DFT results

[PET-OMat-S (machine-learned potential)] BiScZr (space group I4/mmm, No. 139), neutral Bi interstitial (Bi_i), 30-atom supercell, referenced to the pure elements: E_f = 2.8 eV
[GGA-PBEsol] AcHgIO6 (space group P312, No. 149), neutral F interstitial (F_i), 27-atom supercell, referenced to the pure elements: E_f = -0.7 eV